{"compound": "Co1 O8 Ra1 S2", "space_group": "P1̄, no. 2", "method": "r2SCAN+U shifted to the HSE06 gap", "photon energy hν at the 1 per micron onset of direct absorption [eV]": 5.53, "calculated offset of the absorption onset above the band gap [eV]": 0.57, "photon energy hν at the 10 per micron onset of direct absorption [eV]": 7.18, "direct contribution to the absorption coefficient at 589 nm [per μm]": 0.00, "ideal solar conversion efficiency of a 0.5 micron thick PV cell without phonon-assisted absorption [%]": 0.0}
{"compound": "C2H9MnNO7P2", "space_group": "Cc", "method": "r2SCAN+U+rVV10", "calculated direct band gap [eV]": 4.52}
{"compound": "Mg2 Rb3 S6 U1", "space_group": "C2/m, no. 12", "method": "r2SCAN+rVV10", "U–S nearest-neighbor distance [Å]": 2.64, "Mg–S nearest-neighbor distance [Å]": 2.66, "Rb–S nearest-neighbor distance [Å]": 3.26}
{"compound": "Bi1 Cu3 Se3", "space_group": "R3̄, no. 148", "method": "r2SCAN", "splitting of the top two valence bands [eV]": 0.00}
{"compound": "Cl1 Pa1 Rb1 Se2", "space_group": "P2₁/m, no. 11", "method": "r2SCAN+rVV10", "barycentre of the filled part of the Se 4p band referenced to the valence band edge E_v [eV]": -2.87, "Cl 3p electron count per atom (filled states)": 5.4, "barycentre of the filled part of the Cl 3p band referenced to the valence band edge E_v [eV]": -4.36}
{"compound": "Ce2ZrTiN5", "space_group": "Cmc21", "method": "r2SCAN", "main component V_zz of the EFG tensor at Zr [×10²¹ V/m²]": 5.61, "asymmetry parameter of the electric field gradient at Zr": 0.02, "absolute value of the nuclear quadrupole coupling constant of zirconium [MHz]": 23.9, "highest NQR transition frequency for Zr [MHz]": 7.16, "main component V_zz of the EFG tensor at Ti [×10²¹ V/m²]": 3.81, "asymmetry parameter of the electric field gradient at Ti": 0.57}
{"compound": "Ho3Pt2Ga9", "space_group": "Immm", "method": "r2SCAN", "ħω_p [eV]": 4.07, "v_F,rms [×10⁵ m/s]": 6.46, "resistivity–mean free path product (ρλ) [×10⁻¹⁶ Ω m²]": 20.5, "lowest plasma frequency ω_p [eV]": 2.86, "largest principal value of ω_p [eV]": 4.61, "electrical resistivity times electron mean free path (ρ·λ) for transport along the best axis [×10⁻¹⁶ Ω m²]": 15.9}
{"compound": "Mn1 O6 Ta2", "space_group": "P4₂/mnm, no. 136", "method": "r2SCAN+U shifted to the HSE06 gap", "refractive index in the long-wavelength limit": 2.20, "ε_∞": 4.85, "refractive index at 589 nm": 2.29, "static electronic birefringence": 0.031, "double refraction for 589 nm light": 0.014, "Abbe coefficient": 18, "experimental value": "Mn1 O6 Ta2 (manganotantalite, Pbcn): size of the birefringence = 0.15 (single crystal, at 589 nm)"}
{"compound": "TlSrVO4", "space_group": "P212121", "method": "r2SCAN", "electron effective mass along the a axis [m_0]": 2.9, "electron effective mass along the b axis [m_0]": 3.9, "conduction-band effective mass along c [m_0]": 6.2}
{"compound": "Br2 Cs3 H1", "space_group": "P3̄m1, no. 164", "method": "r2SCAN+rVV10 shifted to the HSE06 gap", "photon energy hν at the 1 per micron onset of direct absorption [eV]": 4.34, "calculated offset of the absorption onset above the band gap [eV]": 0.26, "photon energy hν at the 10 per micron onset of direct absorption [eV]": 4.79, "direct contribution to the absorption coefficient at 589 nm [per μm]": 0.00, "ideal solar conversion efficiency of a 0.5 micron thick PV cell without phonon-assisted absorption [%]": 0.0}
{"compound": "CsKIBr", "space_group": "R3m", "method": "r2SCAN shifted to the HSE06 gap + spin-orbit coupling", "refractive index in the long-wavelength limit": 1.68, "ε_∞": 2.82, "refractive index at 589 nm": 1.71, "static electronic birefringence": 0.009, "double refraction for 589 nm light": 0.010, "Abbe coefficient": 30}
{"compound": "CaFe2Sb2(PO4)6", "space_group": "R-3", "method": "r2SCAN+U", "main component V_zz of the EFG tensor at Sb [×10²¹ V/m²]": 0.78, "asymmetry parameter of the electric field gradient at Sb": 0.00, "absolute value of the nuclear quadrupole coupling constant of antimony [MHz]": 10.2, "highest NQR transition frequency for Sb [MHz]": 3.06, "main component V_zz of the EFG tensor at P [×10²¹ V/m²]": -3.40, "asymmetry parameter of the electric field gradient at P": 0.76}
{"compound": "Sc3TiN4", "space_group": "Cmmm", "method": "r2SCAN", "formation enthalpy [eV per atom]": -2.12}
{"compound": "TiFeNi14", "space_group": "P4/mmm", "method": "r2SCAN", "N(E_F) [per eV per atom]": 1.13}
{"compound": "Ag1 In2 Mg3", "space_group": "P4/mmm, no. 123", "method": "r2SCAN", "mean Bader effective charge Q_B of Mg [e]": 1.50, "mean Bader effective charge Q_B of Ag [e]": -1.79, "mean Bader effective charge Q_B of In [e]": -1.36}
{"compound": "Cr1 Ru2 Zn1", "space_group": "P4/mmm, no. 123", "method": "r2SCAN", "reflectance at 450 nm [%]": 63, "reflectance at 550 nm [%]": 61, "reflectance at 633 nm [%]": 66, "reflectance at 650 nm [%]": 66}
{"compound": "C17H13FO4S", "space_group": "P-1", "method": "r2SCAN+rVV10", "C–H nearest-neighbor distance [Å]": 1.08, "C–F nearest-neighbor distance [Å]": 1.35, "C–O nearest-neighbor distance [Å]": 1.36, "shortest C–C distance [Å]": 1.37, "O–S nearest-neighbor distance [Å]": 1.50}
{"compound": "Ba2Ni3Fe8Sb2O22", "space_group": "C2/m", "method": "r2SCAN+U", "distance to the convex hull [meV per atom]": 42, "D_calc [g/cm³]": 5.71, "ΔH_f (incl. SOC) [eV per atom]": -1.806}
{"compound": "Mg2 O4 V1", "space_group": "I4₁/amd, no. 141", "method": "HSE06", "maximum absolute local magnetic moment on V (atomic-sphere integration) [μ_B]": 0.76}
{"compound": "Au4 Ga2 Sn5", "space_group": "C2/m, no. 12", "method": "r2SCAN", "Au–Ga nearest-neighbor distance [Å]": 2.60, "Au–Sn nearest-neighbor distance [Å]": 2.84, "shortest Sn–Sn distance [Å]": 3.23}
{"compound": "S8 Sb3 Te2", "space_group": "C2/m, no. 12", "method": "r2SCAN+rVV10", "average volume per atom [Å³ per atom]": 26.5}
{"compound": "BaSr3", "space_group": "R-3m", "method": "r2SCAN", "compression modulus [GPa]": 11}
{"compound": "C₁₆H₁₄CdO₇", "space_group": "P1̄, no. 2", "method": "r2SCAN+rVV10", "second-order elastic constant C44 [GPa]": 6.8, "second-order elastic constant C55 [GPa]": 41.0, "second-order elastic constant C66 [GPa]": 10.6, "second-order elastic constant C14 [GPa]": 2.5, "second-order elastic constant C15 [GPa]": -27.3, "second-order elastic constant C16 [GPa]": 0.6}
{"compound": "N3 Rb3 Tc1", "space_group": "P2₁/c, no. 14", "method": "r2SCAN", "formation enthalpy [eV per atom]": -0.34}
{"compound": "Mo2 Ru1 V3", "space_group": "P4/mmm, no. 123", "method": "r2SCAN", "V–Mo nearest-neighbor distance [Å]": 2.62, "V–Ru nearest-neighbor distance [Å]": 2.62}
{"compound": "Ag2 Au1 Pt1", "space_group": "C2/m, no. 12", "method": "r2SCAN", "mean Bader effective charge Q_B of Pt [e]": -0.28, "mean Bader effective charge Q_B of Ag [e]": 0.21, "mean Bader effective charge Q_B of Au [e]": -0.13}
{"compound": "Pd3Bi", "space_group": "P63/mmc", "method": "r2SCAN", "hyperbolic bandwidth [eV]": 0.00, "mean imaginary part of the interband dielectric function from 800 to 2500 nm": 39}
{"compound": "Cu1 Sc1 Se2 Sn1 Te1", "space_group": "Cmcm, no. 63", "method": "r2SCAN shifted to the HSE06 gap", "refractive index in the long-wavelength limit": 3.61, "ε_∞": 13.0, "refractive index at 589 nm": 4.78, "static electronic birefringence": 0.211, "double refraction for 589 nm light": 0.443, "photon energy hν at the 1 per micron onset of direct absorption [eV]": 1.57}
{"compound": "Au4 La2 Si3 Zn1", "space_group": "P4̄m2, no. 115", "method": "r2SCAN", "main component V_zz of the EFG tensor at La [×10²¹ V/m²]": 5.02, "asymmetry parameter of the electric field gradient at La": 0.83, "absolute value of the nuclear quadrupole coupling constant of lanthanum [MHz]": 25.0, "highest NQR transition frequency for La [MHz]": 4.96, "main component V_zz of the EFG tensor at Zn [×10²¹ V/m²]": -2.55, "asymmetry parameter of the electric field gradient at Zn": 0.00}
{"compound": "Sc2 Si4 Ti3", "space_group": "P2₁/c, no. 14", "method": "r2SCAN", "formation enthalpy [eV per atom]": -0.87}
{"compound": "Mn1 Rb2 Se2", "space_group": "Ibam, no. 72", "method": "r2SCAN+rVV10", "absolute value of the nuclear quadrupole coupling constant of manganese [MHz]": 12.1, "highest NQR transition frequency for Mn [MHz]": 3.62, "main component V_zz of the EFG tensor at Se [×10²¹ V/m²]": -6.02, "asymmetry parameter of the electric field gradient at Se": 0.32}
{"compound": "Ru2 Ta1 Y1", "space_group": "P4/mmm, no. 123", "method": "r2SCAN", "N_4d(E_F) of Y in states/(eV·Y atom)": 0.23, "N_5d(E_F) of Ta in states/(eV·Ta atom)": 0.25, "N_4d(E_F) of Ru in states/(eV·Ru atom)": 0.37}